Calculated properties

crystal, space group, method, result
Rb2LiDyCl6, "P21/c, #14", r²SCAN+rVV10, out-of-plane hole effective mass (⊥ ab) 2.0 mₑ; hole effective mass along a 2.9 mₑ; hole effective mass along b 3.0 mₑ
GdGa3(BO3)4 (gadolinium gallium borate), "R32, #155", r²SCAN, mh (∥ ab) 4.0 mₑ; hole effective mass along the c axis 13 mₑ
C14N4Cl4F6, "P-1, #2", r²SCAN+rVV10, hole effective mass at 10° from the normal to the ac plane 1.5 mₑ; hole effective mass mh* at 7° from [100] 7.4 mₑ
Tl2ZnSnF6, "R-3, #148", r²SCAN, mh (∥ ab) 1.5 mₑ; hole effective mass along the c axis 2.1 mₑ